| Compound | Space group | Method | Result |
|---|---|---|---|
| hexagonal ZrNiIr | P63/mmc | DFT-r2SCAN | resistivity × MFP, worst axis 14.0 ×10⁻¹⁶ Ω m² |
| hexagonal LaSi3 | P63/mmc | DFT-r2SCAN | resistivity × MFP, worst axis 25.1 ×10⁻¹⁶ Ω m² |
| orthorhombic La5ScIn6 | Immm | DFT-r2SCAN | resistivity × MFP, worst axis 43.8 ×10⁻¹⁶ Ω m² |
| ZrNbGa6 | P4/mmm | DFT-r2SCAN | resistivity × MFP, worst axis 35.4 ×10⁻¹⁶ Ω m² |
| monoclinic Ba3Cu2P4 | C2/m | DFT-r2SCAN | resistivity × MFP, worst axis 134 ×10⁻¹⁶ Ω m² |
| tetragonal Sr2MgAu7 | P-4m2 | DFT-r2SCAN | resistivity × MFP, worst axis 20.3 ×10⁻¹⁶ Ω m² |
| monoclinic NbNi4P16 | C2/c | DFT-r2SCAN | resistivity × MFP, worst axis 70.7 ×10⁻¹⁶ Ω m² |
| orthorhombic La2Pd3Ga | Fmmm | DFT-r2SCAN | resistivity × MFP, worst axis 24.6 ×10⁻¹⁶ Ω m² |
| tetragonal SrAg2InSe4 | I-42m | r²SCAN+rVV10 | resistivity × MFP, worst axis 737 ×10⁻¹⁶ Ω m² |
| orthorhombic YPd5Si2 | Immm | DFT-r2SCAN | resistivity × MFP, worst axis 25.3 ×10⁻¹⁶ Ω m² |
| orthorhombic MgNiRhO4 | Imma | r²SCAN+U | resistivity × MFP, worst axis 42.5 ×10⁻¹⁶ Ω m²; transport spin polarisation 100 % |
| monoclinic Cr4As3 | Cm | DFT-r2SCAN | resistivity × MFP, worst axis 114 ×10⁻¹⁶ Ω m² |
| orthorhombic NbCo2B4 | Immm | DFT-r2SCAN | resistivity × MFP, worst axis 20.3 ×10⁻¹⁶ Ω m² |
| orthorhombic Pt6Cu5Si | Cmmm | DFT-r2SCAN | resistivity × MFP, worst axis 12.6 ×10⁻¹⁶ Ω m² |
| tetragonal Mg6AuGa | I4/mmm | DFT-r2SCAN | resistivity × MFP, worst axis 17.3 ×10⁻¹⁶ Ω m² |
| tetragonal YRuIrGe2 | I-4m2 | DFT-r2SCAN | resistivity × MFP, worst axis 21.4 ×10⁻¹⁶ Ω m² |
| tetragonal Mg5Ag4In4 | I4/m | DFT-r2SCAN | resistivity × MFP, worst axis 15.8 ×10⁻¹⁶ Ω m² |
| hexagonal Y10Mg3Ni | P63/mmc | DFT-r2SCAN | resistivity × MFP, worst axis 41.7 ×10⁻¹⁶ Ω m² |
| orthorhombic Ca2Rh2Ge | Fdd2 | DFT-r2SCAN | resistivity × MFP, worst axis 42.1 ×10⁻¹⁶ Ω m² |
| tetragonal Sr2InBiN | P4/mmm | r²SCAN+rVV10 | resistivity × MFP, worst axis 84.0 ×10⁻¹⁶ Ω m² |
| rhombohedral Pd4Zn3 | R-3 | DFT-r2SCAN | resistivity × MFP, worst axis 15.6 ×10⁻¹⁶ Ω m² |
| HfPdSi | Pnma | DFT-r2SCAN | resistivity × MFP, worst axis 237 ×10⁻¹⁶ Ω m² |
| tetragonal Y4NiB14 | P4/mnc | DFT-r2SCAN | resistivity × MFP, worst axis 47.7 ×10⁻¹⁶ Ω m² |
| tetragonal La2NiPt4As3 | P-4m2 | DFT-r2SCAN | resistivity × MFP, worst axis 92.5 ×10⁻¹⁶ Ω m² |